Computed values

scalar-relativistic r²SCAN predicts that a pair of neutral Sr and Cd atoms in vacuum (lowest-energy electronic solution found, interaction potential in units of the bare nucleus–nucleus Coulomb energy) (remark: not checked against measurements) has a φ(r = 1.3 Å) of 0.00310, a φ(r = 1.4 Å) of 0.00230, a φ(r = 1.5 Å) of 0.00173, a φ(r = 1.6 Å) of 0.00131, a φ(r = 1.8 Å) of 0.000782 and a φ(r = 2 Å) of 0.000485.